{"formula": "Rb3NaMn2O8", "sg": "P-3m1", "xc": "r2SCAN+U", "saturation magnetisation μ_0M_s [T]": 0.099}
{"formula": "C₆H₁₆N₂S₄W", "sg": "P-1", "xc": "DFT-HSE06", "calculated direct band gap [eV]": 3.16, "calculated band gap with SOC [eV]": 3.16, "calculated SOC-corrected minimum direct gap [eV]": 3.16}
{"formula": "C₂H₆ClN₃OS", "sg": "P2₁/c", "xc": "r2SCAN+rVV10", "shortest H–O distance [angstrom]": 0.98, "shortest H–N distance [angstrom]": 1.02, "shortest C–H distance [angstrom]": 1.08, "shortest C–N distance [angstrom]": 1.29, "shortest C–S distance [angstrom]": 1.73, "shortest H–Cl distance [angstrom]": 2.12}
{"formula": "Y₁₁Fe₄In₉", "sg": "Cmmm", "xc": "DFT-r2SCAN", "formation energy per atom [eV per atom]": -0.41}
{"formula": "ScZrSnC", "sg": "P-3m1", "xc": "DFT-r2SCAN", "unscreened plasma energy of the conduction electrons [eV]": 3.94, "minimum unscreened plasma energy over polarizations [eV]": 1.90, "lowest plasmon energy [eV]": 16.13, "solar absorptance at zero transmittance [%]": 47, "luminous transmittance T_lum for a 10 nm thin film [%]": 24, "hyperbolic window width [eV]": 0.00}
{"formula": "Y₅Rh₂O₁₂", "sg": "C2/m", "xc": "DFT-HSE06", "largest magnitude of the magnetisation integrated over one Rh-centred atomic sphere [μB]": 0.74, "largest magnitude of the magnetisation integrated over one O-centred atomic sphere [μB]": 0.29}
{"formula": "Rb₂SrCd₂Te₄", "sg": "C2/m", "xc": "r2SCAN+rVV10", "electron density-of-states effective mass [mₑ]": 0.34, "electron effective density of states (Nc) at 300 K [cm^-3]": 4.9e+18, "splitting between the lowest and second-lowest conduction bands [eV]": 0.14, "hole effective mass [mₑ]": 0.85, "density-of-states mass md* for holes [mₑ]": 2.3, "effective valence band density of states (300 K) [cm^-3]": 8.5e+19}
{"formula": "MgGaSn2", "sg": "Cmmm", "xc": "DFT-r2SCAN", "lightness (L*)": 93, "CIELAB a*": 0.00, "CIELAB yellow-blue coordinate b*": 2, "CIE 1976 a,b chroma": 2}
{"formula": "C22H16AgN2O8S8", "sg": "P-1", "xc": "r2SCAN+rVV10", "volume-normalised absorption cross-section of a small spherical particle in water over 400–700 nm [μm²/μm³]": 4.1, "volume-normalised absorption cross-section of a small spherical particle in water over 700–1350 nm [μm²/μm³]": 3.0}
{"formula": "TaIr₃In₂", "sg": "P4/mmm", "xc": "DFT-r2SCAN", "reflectivity for light of wavelength 450 nm [%]": 49, "reflectivity for light of wavelength 550 nm [%]": 53, "reflectivity for light of wavelength 633 nm [%]": 57, "reflectivity for light of wavelength 650 nm [%]": 58}
{"formula": "HfTi₂Ir₃", "sg": "P4/mmm", "xc": "DFT-r2SCAN", "bulk elastic modulus [GPa]": 237}
{"formula": "C₂₃H₁₅NO", "sg": "P-1", "xc": "r2SCAN+rVV10", "electron density-of-states effective mass [mₑ]": 3.7, "electron effective density of states (Nc) at 300 K [cm^-3]": 1.8e+20, "splitting between the lowest and second-lowest conduction bands [eV]": 0.28, "hole effective mass [mₑ]": 11, "density-of-states mass md* for holes [mₑ]": 8.4, "effective valence band density of states (300 K) [cm^-3]": 6.1e+20}
{"formula": "La2Al2I", "sg": "P63/mmc", "xc": "r2SCAN+rVV10", "lightness (L*)": 72, "CIELAB a*": 2, "CIELAB yellow-blue coordinate b*": 4, "CIE 1976 a,b chroma": 5}
{"formula": "Ru4Ga3Ge", "sg": "Pmmm", "xc": "DFT-r2SCAN", "volume-normalised absorption cross-section of a small spherical particle in water over 400–700 nm [μm²/μm³]": 15, "volume-normalised absorption cross-section of a small spherical particle in water over 700–1350 nm [μm²/μm³]": 12}
{"formula": "Ta4WRu3", "sg": "I4/mmm", "xc": "DFT-r2SCAN", "5d-projected electron count per Ta site in the occupied bands": 3.8, "occupied Ta 5d band center relative to the Fermi level [eV]": -3.56, "5d-projected electron count per W site in the occupied bands": 5.2, "occupied W 5d band center relative to the Fermi level [eV]": -2.91, "4d-projected electron count per Ru site in the occupied bands": 7.3, "occupied Ru 4d band center relative to the Fermi level [eV]": -3.71}
{"formula": "PbB2Cl8", "sg": "C2/c", "xc": "r2SCAN+rVV10", "avg. Bader charge (Pb) [e]": 1.37, "avg. Bader charge (B) [e]": 2.04, "avg. Bader charge (Cl) [e]": -0.68}